1. Hf$_{3}$MnPd$_{12}$ (P4/mmm), under +3% shear between [001] and [110]: r²SCAN N(E) within ~0.4 eV of E$_{F}$ 0.320 states/eV per atom, spin polarization around the Fermi energy 4.70 %, energy difference ΔE with respect to the unstrained lattice 4.595 meV atom⁻¹, tangential stress 3.151 GPa
2. ScAgTiSe₄ (scandium silver titanium selenide) (Imma): r²SCAN average volume per atom 23.8 Å3/atom
3. Sr$_{2}$AuO$_{2}$I (R-3m): SevenNet-l3i5 (machine-learned potential) G$_{VRH}$ 15.82 GPa, VRH Young's modulus 42.59 GPa, C$_{11}$ 75.24 GPa, C$_{12}$ 37.99 GPa, C$_{13}$ 27.54 GPa, C$_{33}$ 79.09 GPa
4. In$_{2}$ZnSiO$_{4}$ (C2/m), (001) in-plane biaxial strain of +4.5%: GGA-PBEsol N(E) within ~0.2 eV of E$_{F}$ 0.050 states/eV per atom, energy difference ΔE with respect to the unstrained lattice 43.70 meV atom⁻¹, half-trace of the in-plane stress tensor (compression negative) 11.77 GPa
5. In$_{2}$Al$_{2}$STe$_{3}$ (P3m1), (0001) in-plane biaxial strain of +2%: rev-vdW-DF2 (remark: doubtful: the gap is so narrow that the bands may be inverted) hole effective mass (harmonic mean over directions) 0.165 mₑ
6. Pt$_{3}$Ni$_{4}$ (Immm), non-spin-polarized: GGA-PBEsol N(E) within ~0.4 eV of E$_{F}$ 1.886 states/eV per atom, E − E(FM start) 29.99 meV per Ni atom
7. Hf$_{2}$SnTe$_{6}$ (C2/m): HSE06+D3(BJ) average volume per atom 29.7 Å3/atom
8. K3TaSeTe3 (Cmc21), Cm order with 39% unlike pairs: AM05 calculated VBM–CBM gap 1.47 eV
9. monoclinic gallium sesquisulfide, (001) in-plane biaxial strain of +1.2%: r²SCAN (remark: doubtful) hole effective mass (harmonic mean over directions) 0.932 mₑ
10. Li9BiSb2 (Immm), +0.75% biaxial strain in the (001) plane: r²SCAN average volume per atom 18.2 Å3/atom
11. RuNi$_{2}$Pt$_{2}$Pd (P4/mmm), (001) in-plane biaxial strain of +1%: WC magnetic moment 0.22 μB/atom
12. MgCd$_{2}$ZnSe$_{4}$ (P1): HSE average volume per atom 26.8 Å3/atom